DFT results

* Lu₄Ir₂AgAuC₂ (space group I4/mmm), +3.38% [100]/[001] shear strain: HISS density of states within about 0.2 eV of the Fermi level 0.201 states/eV per atom, energy relative to the unstrained cell 3.468 meV/atom, shear stress 1.807 GPa
* ScNbO4 (space group I41/a): r²SCAN formation energy -3.34 eV/atom
* CsScSe₂ (space group R3m): r²SCAN calculated band gap 1.79 eV
* RbSrCaO₆I (space group R3): HLE16 calculated band gap 3.00 eV
* Pd₄Zn₂AgSn (space group P4/mmm), at the lattice parameters of Pd₄Zn₂InSn: HSE06 calculated band gap 0.00 eV
* LuPdCuSn (space group F4̄3m): HSE12s volume 18.3 Å³/atom
* KICl (space group Cm): HSE06 bulk modulus 8 GPa
* Al5P2As3 (space group C2): LDA hole mass (harmonic mean over directions) 0.271 m_e
* Sc₂AsSe (space group R3̄m), at the lattice parameters of Sc₂AsS: PBEsol resistivity at 300 K 14.5 μΩ cm
* Ni₆Cu₂C (space group Fm3̄m): r²SCAN electron-phonon coupling constant λ 0.048, electrons' mean free path at 300 K 31.36 nm
* LaZrCu₂Ga₂ (space group P6̄m2): PBEsol (remark: doubtful: two programs disagree under PBEsol) Drude plasma energy (along c) 2.328 eV
* CsKLuInCl₆ (space group R3): PBEsol static dielectric constant 11.3
* SrAuLiSi₂ (space group I4̄m2): HSE12s+SOC volume 19.3 Å³/atom
* In2HfBr2I4 (space group C2/m): HSE06 volume 40.5 Å³/atom
* RbIF (space group I4/mmm): DD-RSH-CAM calculated band gap 4.31 eV
* MnPd₂Pb (space group Fm3̄m), (001) plane strained biaxially by +1.2%: r²SCAN lowest optical phonon at the zone centre (negative if imaginary) 86.85 cm⁻¹
* tetradymite-type Bi2Te2Se (space group R-3m), +1.8% shear strain between [11-20] and [1-100]: HSE06+D3(BJ) calculated band gap 0.36 eV [observed: Bi2Te2Se (R-3m): band gap = 0.3 eV (n-type)]
* MgHg₃Te₄ (space group P3m1): HSE06 formation energy -0.46 eV/atom
* Mn3FeNi2 (space group P4/mmm), +3% biaxial strain in the (110) plane, other dimensions held: vdW-DF-cx (remark: doubtful: the cells may be in different spin or electronic states, so their differences needn't come from the stated change) density of states within about 0.2 eV of the Fermi level 0.963 states/eV per atom, spin polarisation near the Fermi level -22.64 %, largest spin moment on one atom 3.474 μB
* FePd3 (space group I4/mmm): HISS magnetic moment 1.05 μB/atom [observed: FePd3 (Cu3Au type, Pm-3m): saturation moment per atom = 1.06 μB (300 K)]
* CaPbSeO₆ (space group P312): HSE06 volume 13.1 Å³/atom
* PtAg₃ (space group Pm3̄m): PET-OMAD-S (machine-learned potential) volume 16.1 Å³/atom
* BaIrSiO₆ (space group P312): PBEsol (remark: doubtful) volume 13.7 Å³/atom
* TaNbO₂Br₄I₂ (space group Cm), uniaxial ε_[001] = +1.6%, ε_⊥ = 0: SevenNet-0+D3(BJ) (machine-learned potential) (remark: without LO-TO splitting) highest zone-center phonon 326 cm-1